Calculated properties

- trigonal CaZn2P2 (space group #164), biaxial ε∥ = +2%, (0001) plane: GGA-PBEsol (remark: without LO-TO splitting) ω_max(Γ) 292 cm⁻¹
- MnNi9Si2 (space group P4/mmm): GGA-PBE net magnetic moment μ 0.41 μB/atom